First-principles data

harmonic transition-state theory on r2SCAN+rVV10//rev-vdW-DF2 gives the reaction Al(CH2CHCH2)(C2H5)2* → Al(C2H5)2* + CH2CHCH2* on Al/Co-terminated CoAl(110) (remark: the same calculation in rev-vdW-DF2 missed its lab check on barriers; a bond is so stretched that an adsorbate may be little more than its pieces; the saddle has no imaginary mode on a rigid slab; the slab's lower magnetic state isn't used) a log10 of the forward rate constant in s⁻¹ (200 °C) of 11.7, a log10 of the forward rate constant in s⁻¹ (300 °C) of 11.9 and a log10 of the forward rate constant in s⁻¹ (400 °C) of 12.0.
harmonic transition-state theory on r2SCAN+rVV10//rev-vdW-DF2 predicts that the reaction cyclo[C(CH)CCHCHCH]* → CHCCHCHCHC* on Si-terminated IrSi(011) (axes b < a < c) (remark: the same calculation in rev-vdW-DF2 missed its lab check on barriers; a much lower path may exist) has a log10 of the forward rate constant in s⁻¹ (200 °C) of -4.3, a log10 of the forward rate constant in s⁻¹ (300 °C) of -1.4, a log10 of the forward rate constant in s⁻¹ (400 °C) of 0.6 and a log10 of the backward rate constant in s⁻¹ (300 °C) of 6.1.
harmonic transition-state theory on rev-vdW-DF2 gives MoO2Br_ads → MoOBr_ads + O_ads on silicon-terminated tetragonal MoSi2(112) (remark: this method missed its lab check on barriers; the surface itself rearranges) a log10 of the forward rate constant in s⁻¹ (200 °C) of 2.3, a log10 of the forward rate constant in s⁻¹ (300 °C) of 4.1 and a log10 of the forward rate constant in s⁻¹ (400 °C) of 5.4.
harmonic transition-state theory on optB88-vdW//rev-vdW-DF2 predicts that the reaction Ru(acac)2(CO)* → Ru(acac)2* + CO* on Ru(10-11) (acac: acetylacetonate) (remark: the same calculation in rev-vdW-DF2 missed its lab check on barriers; an earlier saddle may be higher; no saddle was found on the path) has a log10 of the forward rate constant in s⁻¹ (200 °C) of 12.5, a log10 of the forward rate constant in s⁻¹ (300 °C) of 12.8, a log10 of the forward rate constant in s⁻¹ (400 °C) of 13.1 and a log10 of the backward rate constant in s⁻¹ (300 °C, per site at unit coverages) of 13.0.
harmonic transition-state theory on RPBE//rev-vdW-DF2 gives the reaction cyclo[CH2CH2CH2CH2CH]* → cyclo[CH2CH2CH2CHCH]* + H* on Co(0001) a log10 of the forward rate constant in s⁻¹ (200 °C) of 11.6, a log10 of the forward rate constant in s⁻¹ (300 °C) of 11.9, a log10 of the forward rate constant in s⁻¹ (400 °C) of 12.1 and a log10 of the backward rate constant in s⁻¹ (300 °C, per site at unit coverages) of 8.5.
harmonic transition-state theory on optB88-vdW//rev-vdW-DF2 predicts that the surface reaction CHCO_ads → CHC_ads + O_ads on single-crystal Ni(111) (remark: the same calculation in rev-vdW-DF2 missed its lab check on barriers) has a log10 of the forward rate constant in s⁻¹ (200 °C) of -5.2, a log10 of the forward rate constant in s⁻¹ (300 °C) of -2.1, a log10 of the forward rate constant in s⁻¹ (400 °C) of 0.1 and a log10 of the backward rate constant in s⁻¹ (300 °C, per site at unit coverages) of -2.7.
harmonic transition-state theory on r2SCAN+rVV10//rev-vdW-DF2 gives the reaction Al(acac)I* → AlI* + acac* on Al/Ir-terminated IrAl(110) (acac: acetylacetonate) (remark: the same calculation in rev-vdW-DF2 missed its lab check on barriers; DFT didn't follow the whole path) a log10 of the forward rate constant in s⁻¹ (200 °C) of -3.2, a log10 of the forward rate constant in s⁻¹ (300 °C) of -0.3, a log10 of the forward rate constant in s⁻¹ (400 °C) of 1.7 and a log10 of the backward rate constant in s⁻¹ (300 °C, per site at unit coverages) of 7.5.
harmonic transition-state theory on optB88-vdW//rev-vdW-DF2 predicts that the reaction Ta(NH2)Cl3* → Ta(NH2)Cl2* + Cl* on N-terminated ε-TaN(10-11) (remark: the same calculation in rev-vdW-DF2 missed its lab check on barriers; no saddle was found on the path) has a log10 of the forward rate constant in s⁻¹ (200 °C) of 13.0, a log10 of the forward rate constant in s⁻¹ (300 °C) of 13.1, a log10 of the forward rate constant in s⁻¹ (400 °C) of 13.1 and a log10 of the backward rate constant in s⁻¹ (300 °C, per site at unit coverages) of 7.6.
harmonic transition-state theory on RPBE//rev-vdW-DF2 gives the surface step cyclo[C(CHCH3)CHCHCHCH]* → cyclo[C(CHCH2)CHCHCHCH]* + H* on the Ru/Si-terminated CsCl-type RuSi(110) surface a log10 of the forward rate constant in s⁻¹ (200 °C) of 2.4, a log10 of the forward rate constant in s⁻¹ (300 °C) of 4.2, a log10 of the forward rate constant in s⁻¹ (400 °C) of 5.5, a log10 of the backward rate constant in s⁻¹ (300 °C, per site at unit coverages) of 7.2 and a log10 of the reaction probability per collision from the gas (300 °C) of -13.6.
harmonic transition-state theory on rev-vdW-DF2 predicts that the reaction NH3* + Br* → NH2* + HBr* on Si-terminated ZrSi2(021) (axes c < a < b) (remark: this method missed its lab check on barriers) has a log10 of the forward rate constant in s⁻¹ (200 °C, per site at unit coverages) of 0.1, a log10 of the forward rate constant in s⁻¹ (300 °C, per site at unit coverages) of 2.3, a log10 of the forward rate constant in s⁻¹ (400 °C, per site at unit coverages) of 3.9 and a log10 of the backward rate constant in s⁻¹ (300 °C, per site at unit coverages) of 9.3.
harmonic transition-state theory on r2SCAN+rVV10//rev-vdW-DF2 gives AlClI(ads) → AlI(ads) + Cl(ads) on Al-terminated θ-phase CuAl2(001) (remark: the same calculation in rev-vdW-DF2 missed its lab check on barriers) a log10 of the forward rate constant in s⁻¹ (200 °C) of 7.5, a log10 of the forward rate constant in s⁻¹ (300 °C) of 8.4, a log10 of the forward rate constant in s⁻¹ (400 °C) of 9.0 and a log10 of the backward rate constant in s⁻¹ (300 °C, per site at unit coverages) of 10.2.
harmonic transition-state theory on rev-vdW-DF2 gives Ta(C2H5)I4(ads) → Ta(C2H4)I4(ads) + H(ads) on Al-terminated Al3Ta(110) (remark: this method missed its lab check on barriers) a log10 of the forward rate constant in s⁻¹ (200 °C) of -0.7, a log10 of the forward rate constant in s⁻¹ (300 °C) of 1.6 and a log10 of the forward rate constant in s⁻¹ (400 °C) of 3.2.
harmonic transition-state theory on optB88-vdW//rev-vdW-DF2 gives the reaction cyclo[CH2CH2CH2CH2CH2CH]* → cyclo[CH2CH2CH2CH2CHCH]* + H* on Ir(211) (remark: the same calculation in rev-vdW-DF2 missed its lab check on barriers) a log10 of the forward rate constant in s⁻¹ (200 °C) of 10.3, a log10 of the forward rate constant in s⁻¹ (300 °C) of 10.8, a log10 of the forward rate constant in s⁻¹ (400 °C) of 11.2 and a log10 of the backward rate constant in s⁻¹ (300 °C, per site at unit coverages) of 4.1.
harmonic transition-state theory on rev-vdW-DF2 predicts that the reaction TiCpCl* → Ti(Cp)* + Cl* on Al-terminated Al3Ti(110) (remark: this method missed its lab check on barriers) has a log10 of the forward rate constant in s⁻¹ (200 °C) of 8.8, a log10 of the forward rate constant in s⁻¹ (300 °C) of 9.6, a log10 of the forward rate constant in s⁻¹ (400 °C) of 10.1 and a log10 of the backward rate constant in s⁻¹ (300 °C, per site at unit coverages) of 10.3.
harmonic transition-state theory on optB88-vdW//rev-vdW-DF2 gives the reaction Ti(cyclo[CCHCHCHCHCH])(C6H6)* → Ti(C6H6)* + cyclo[CCHCHCHCHCH]* on Al-terminated γ-TiAl(110) (remark: the same calculation in rev-vdW-DF2 missed its lab check on barriers; the program warned about an electronic state) a log10 of the forward rate constant in s⁻¹ (200 °C) of 11.0, a log10 of the forward rate constant in s⁻¹ (300 °C) of 11.3, a log10 of the forward rate constant in s⁻¹ (400 °C) of 11.5 and a log10 of the backward rate constant in s⁻¹ (300 °C, per site at unit coverages) of 9.2.
harmonic transition-state theory on optB88-vdW//rev-vdW-DF2 gives the surface reaction Al(CH3)Cl2_ads → Al(CH3)Cl_ads + Cl_ads on single-crystal Mo(321) (remark: the same calculation in rev-vdW-DF2 missed its lab check on barriers; the saddle is mainly another motion than the bond's breaking; further bonds break past the saddle) a log10 of the forward rate constant in s⁻¹ (200 °C) of 12.9, a log10 of the forward rate constant in s⁻¹ (300 °C) of 12.9, a log10 of the forward rate constant in s⁻¹ (400 °C) of 12.9, a log10 of the backward rate constant in s⁻¹ (300 °C, per site at unit coverages) of 8.0 and a log10 of the reaction probability per collision from the gas (300 °C) of 0.0.